Calculated properties

Compound, Symmetry, Case, Method, Remark, Result
MoPd3Pt3, #176, "(0001) facet, 11.2 Å film", vdW-DF3-opt2, -, surface formation energy 2.0 J/m²
CaCdPd, #62, "neutral Ca vacancy, 24-atom cell, from the pure elements", OFR2, doubtful: it includes the strain energy of another functional's geometry, energy of formation 2.7 eV
GeI3In, #63, "(110) facet, 4.1 Å film", DFT-r2SCAN, doubtful: the cell's symmetry or starting geometry may have kept it from a lower structure, ionization energy 6.0 eV
hexagonal tricobalt nitride, -, "substitutional Si impurity at the Co site, 1 in 18", PBEsol+DMFT, -, highest long-lived on-site d-electron moment in the paramagnetic (PM) phase 0.962 μB; maximum equal-time d-shell moment 1.683 μB
Ag2Al2STe3, #5, -, DFT-PBEsol, doubtful, ε∞ (isotropic average) 8.481; directionally averaged long-wavelength refractive index 2.912
MoPAs, C2/m, "(110) surface, 8.9 Å film", r2SCAN+SOC, -, "near-Fermi-level density of states (DOS, window half-width ≈ 0.2 eV) 0.484 states/eV per atom"
Cu2ZnSiS4, Pmn21, "O substituting for S (site 2 of 3), 1 in 16", BEEF-vdW, doubtful: it includes the strain energy of another functional's geometry, ΔE_sub -1.6 eV
CeMo2CSi2, P4/mmm, "As substituting for Si, 1 in 8", BEEF-vdW, -, ΔE_sub 0.2 eV